Simulation summary

formula; space group; system; method; remark; result
Nd2NiO4; Cmce; -; r²SCAN+U and HSE06; -; highest polar LO phonon frequency 706 cm^-1
Lu3BiO3; C2/m; holes; HSE06 + spin-orbit coupling; -; "thermoelectric power (TEP) at 300 K with doping of 1e+18 per cubic centimetre 507 μV K⁻¹; thermoelectric power (TEP) at 300 K with doping of 1e+19 per cubic centimetre 311 μV K⁻¹; thermoelectric power (TEP) at 300 K with doping of 1e+20 per cubic centimetre 134 μV K⁻¹; thermoelectric power (TEP) at 300 K with doping of 1e+21 per cubic centimetre 25 μV K⁻¹"
thallium manganese zirconium fluoride (TlMnZrF7); No. 63; -; r²SCAN+U; has imaginary modes; "largest imaginary phonon frequency -21 cm^-1; maximum phonon frequency 585 cm^-1"
Ca5In2Sb6; Pbam; at 300 K; r²SCAN+rVV10; -; "50% thermal conductivity accumulation frequency at 100 nm grain size 43 cm^-1; 90% thermal conductivity accumulation frequency at 100 nm grain size 101 cm^-1"
orthorhombic scandium molybdate; -; hole carriers; HSE06; The holes are so heavy that they may hop rather than move in bands, which the calculation assumes; "thermoelectric power (TEP) at 300 K with doping of 1e+18 per cubic centimetre 706 μV K⁻¹; thermoelectric power (TEP) at 300 K with doping of 1e+19 per cubic centimetre 508 μV K⁻¹; thermoelectric power (TEP) at 300 K with doping of 1e+20 per cubic centimetre 312 μV K⁻¹; thermoelectric power (TEP) at 300 K with doping of 1e+21 per cubic centimetre 129 μV K⁻¹"
gold titanium fluoride (AuTiF6); No. 2; -; r²SCAN+U+rVV10 and HSE06; -; "high-frequency dielectric constant 2.86; ionic dielectric constant 6.52; refractive index n 1.69; birefringence magnitude 0.162; sub-bandgap reflectance 0.066; electronic polarizability 9.90 Å³ per formula unit"
O4 Ru1 Sb1; No. 109; -; r²SCAN and HSE06; -; "square of the largest thickness-shear coupling factor k 0.1 %; maximum e_31,f of a clamped film 0.18 C m⁻²; max. energy harvesting FoM 0.32 GPa"
Bi4 O4 Se3; No. 38; -; r²SCAN + spin-orbit coupling; The undoped crystal's own electrons and holes change the coefficient by 10 μV/K or more up to 10¹⁹ per cm³ at 600 K and up to 10¹⁹ at 900 K, and the second set's often at heavier doping and lower temperature too. Those values hang on the gap, and on giving electrons and holes the same relaxation time. r2SCAN usually makes a gap too narrow. HSE06 gives these bands a gap of 0.71 eV; "intrinsic Seebeck coefficient at 300 K 243 μV K⁻¹; intrinsic Seebeck coefficient at 600 K 139 μV K⁻¹; intrinsic Seebeck coefficient at 900 K 87 μV K⁻¹"